Computed values

Compound  Symmetry  Case  Theory  Remark  Result
Au1 K1 Na2 O2  I4mm  -  PBE+D3(BJ)  doubtful  lowest optical phonon at the zone centre (negative if imaginary) -140.4 cm⁻¹
Fe1 Ni4 Pd2 Pt1  Pmm2  -  EAM (force field)  -  lowest optical phonon at the zone centre (negative if imaginary) 102.1 cm⁻¹
S3 W1  Pm3̄m  biaxially strained by +4.5% in the (001) plane  optB88-vdW  doubtful  lowest optical phonon at the zone centre (negative if imaginary) -151.8 cm⁻¹
Li1 Nb1 O7 Se2  Cmcm  -  PBE+D3(BJ)  -  lowest optical phonon at the zone centre (negative if imaginary) -126.8 cm⁻¹; mean electronic relative permittivity 4.611; long-wavelength refractive index (mean over directions) 2.147